According to hybrid DFT (HSE06), Pb2NbSnO6 (P4/mmm, #123) (remark: doubtful) has a density of states within about 0.2 eV of the Fermi energy of 0.252 states/eV per atom.

At the DFT-PBEsol level, Co4Pd3Ni3 (P3m1, #156) (-1% uniaxial strain along [11-20]) shows a density of states within about 0.2 eV of the Fermi energy of 1.145 states/eV per atom, a spin polarisation in the vicinity of the Fermi level of -67.50 %, a maximum atom-resolved spin moment of 1.880 μ_B, an elastic strain energy of 0.992 meV/atom and a uniaxial tensile stress (negative in compression) of -2.878 GPa.

According to hybrid DFT (HSE06), Co4PdNi (P-6m2, #187) has a density of states within about 0.2 eV of the Fermi energy of 0.292 states/eV per atom, a spin polarisation in the vicinity of the Fermi level of -27.86 % and a maximum atom-resolved spin moment of 2.309 μ_B.

According to hybrid DFT (HSE06), MgCoNi2B (P4/mmm, #123) has a density of states within about 0.2 eV of the Fermi energy of 0.141 states/eV per atom, a G_VRH of 86.69 GPa, an isotropic Young's modulus in the Voigt–Reuss–Hill (VRH) scheme of 222.9 GPa, an elastic constant C11 of 368.1 GPa, an elastic constant C12 of 63.30 GPa and an elastic constant C13 of 77.73 GPa.

At the DFT (r2SCAN) level, Mo3Co2NiSi3 (P3m1, #156) shows a density of states within about 0.2 eV of the Fermi energy of 0.533 states/eV per atom, a G_VRH of 39.30 GPa, an isotropic Young's modulus in the Voigt–Reuss–Hill (VRH) scheme of 110.8 GPa, an elastic constant C11 of 255.5 GPa, an elastic constant C12 of 192.1 GPa and an elastic constant C13 of 158.8 GPa.

According to mBEEF, Nb3Ir3Ge2Si (P-62m, #189) has a density of states within about 0.2 eV of the Fermi energy of 0.826 states/eV per atom.

At the DFT-PBEsol level, YMn2C2 (I4/mmm, #139) (on the lattice of YMn2B2) shows a density of states within about 0.2 eV of the Fermi energy of 0.811 states/eV per atom, a spin polarisation in the vicinity of the Fermi level of -3.77 %, a maximum atom-resolved spin moment of 0.786 μ_B, a magnetocrystalline anisotropy per atom (positive favours an easy axis over an easy plane) of 0.072 meV/atom, a uniaxial magnetocrystalline anisotropy constant K_u (positive for easy axis) of 0.996 MJ/m³ and an orbital moment of the most magnetic element of 0.009 μ_B.

According to rev-vdW-DF2, ZrSnSe2Te2 (P-3m1) (on the lattice of ZrPtSe2Te2) has a density of states within about 0.2 eV of the Fermi energy of 0.250 states/eV per atom.

According to r2SCAN+rVV10, AgCuNiSn (Pmmm) (on the lattice of AgCuPdSn) has a density of states within about 0.2 eV of the Fermi energy of 0.469 states/eV per atom, a mean carrier speed at the Fermi energy of 6.851 10⁵ m/s and a maximum atom-resolved spin moment of 0.000 μ_B.

At the r2SCAN+rVV10 level, Sn2Te3 (R-3m, #166) (+2.4% biaxial strain in the (0001) plane) shows a density of states within about 0.2 eV of the Fermi energy of 0.484 states/eV per atom and an average in-plane stress (tensile positive) of 1.149 GPa.

At the HISS level, HfMoSi2C4 (P3m1, #156) (on the lattice of TiMoSi2C4) shows a density of states within about 0.2 eV of the Fermi energy of 0.130 states/eV per atom.

At the DFT (r2SCAN) level, Au3BiO6 (Cmmm) (on the lattice of Cu3BiO6) shows a density of states within about 0.2 eV of the Fermi energy of 0.405 states/eV per atom.

According to LDA+SOC, UCu5 (F-43m, #216) has a density of states within about 0.2 eV of the Fermi energy of 1.677 states/eV per atom.

According to hybrid DFT (HSE06), W2CoAg (Pmm2, #25) (at 8 GPa) has a density of states within about 0.2 eV of the Fermi energy of 0.483 states/eV per atom and a mean carrier speed at the Fermi energy of 5.576 10⁵ m/s.

At the OFR2 level, CrTi2MoN4 (R3m, #160) (on the lattice of CrTi2ZrN4) shows a density of states within about 0.2 eV of the Fermi energy of 0.474 states/eV per atom, a spin polarisation in the vicinity of the Fermi level of 3.69 % and a maximum atom-resolved spin moment of 2.347 μ_B.

According to DFT-PBEsol, ScNi4Cu (F-43m) has a density of states within about 0.2 eV of the Fermi energy of 1.040 states/eV per atom.

At the DFT (r2SCAN) level, InB3NP3 (Pm) (on the lattice of GaB3NP3) shows a density of states within about 0.2 eV of the Fermi energy of 0.142 states/eV per atom.

At the DFT (LDA) level, Mn2RuZnC (P4/mmm, #123) (remark: not the ground state) shows a density of states within about 0.2 eV of the Fermi energy of 0.839 states/eV per atom, a spin polarisation in the vicinity of the Fermi level of -13.25 %, a maximum atom-resolved spin moment of 1.594 μ_B, a magnetocrystalline anisotropy per atom (positive favours an easy axis over an easy plane) of 0.118 meV/atom, a uniaxial magnetocrystalline anisotropy constant K_u (positive for easy axis) of 1.708 MJ/m³ and an orbital moment of the most magnetic element of 0.087 μ_B.

According to DFT (LDA), ordered Ta1.5Nb0.5WRu (Pmm2, #25) has a density of states within about 0.2 eV of the Fermi energy of 0.473 states/eV per atom.

According to SCAN+rVV10, AgScInAl (Pmmm, #47) (-1.5% uniaxial strain along [010]) has a density of states within about 0.2 eV of the Fermi energy of 0.473 states/eV per atom, a mean carrier speed at the Fermi energy of 6.725 10⁵ m/s, an elastic strain energy of 1.687 meV/atom and a uniaxial tensile stress (negative in compression) of -1.572 GPa.

At the HLE17 level, In2NBi (P3m1, #156) shows a density of states within about 0.2 eV of the Fermi energy of 0.368 states/eV per atom.

According to r2SCAN-L, PbSn2Cd2Te5 (I4mm, #107) has a density of states within about 0.2 eV of the Fermi energy of 0.117 states/eV per atom.

According to DFT (r2SCAN), ordered LaSe0.8S0.2 (I4/mmm, #139) has a density of states within about 0.2 eV of the Fermi energy of 0.615 states/eV per atom.

At the hybrid DFT (HSE06) level, Zr5Al2C3 (R-3m, #166) shows a density of states within about 0.2 eV of the Fermi energy of 0.223 states/eV per atom.

At the mTASK level, Ca3NbAu4 (P4/mmm, #123) shows a density of states within about 0.2 eV of the Fermi energy of 0.706 states/eV per atom.

At the DFT-PBEsol level, Zr3Ti3N (P1) (at 1.5 GPa) shows a density of states within about 0.2 eV of the Fermi energy of 1.092 states/eV per atom.

At the DFT (r2SCAN) level, Co2ZrSi2 (I4/mmm, #139) (+3% biaxial strain in the (100) plane, other dimensions held) shows a density of states within about 0.2 eV of the Fermi energy of 0.481 states/eV per atom and an average in-plane stress (tensile positive) of 12.16 GPa.

At the DFT (LDA) level, Co3NiCu2 (Amm2, #38) shows a density of states within about 0.2 eV of the Fermi energy of 1.284 states/eV per atom, a spin polarisation in the vicinity of the Fermi level of -70.45 % and a maximum atom-resolved spin moment of 1.553 μ_B.

At the DFT (r2SCAN) level, HfWTi2Si4 (Pmm2, #25) shows a density of states within about 0.2 eV of the Fermi energy of 0.434 states/eV per atom.

At the DFT-PBEsol level, Sc2FeRu3C2P2 (Cm, #8) (-1.6% biaxial strain in the (100) plane) shows a density of states within about 0.2 eV of the Fermi energy of 0.409 states/eV per atom, an elastic strain energy of 5.554 meV/atom and an average in-plane stress (tensile positive) of -3.995 GPa.

At the hybrid DFT (HSE06) level, A15 V3Sn (Pm-3n) (-3.6% uniaxial strain along [111]) shows a density of states within about 0.2 eV of the Fermi energy of 0.828 states/eV per atom, an elastic strain energy of 3.230 meV/atom and a uniaxial tensile stress (negative in compression) of -2.386 GPa.

According to hybrid DFT (HSE06), Y6FeSb2 (P-62m, #189) has a density of states within about 0.2 eV of the Fermi energy of 0.588 states/eV per atom, a spin polarisation in the vicinity of the Fermi level of 40.76 % and a maximum atom-resolved spin moment of 2.885 μ_B.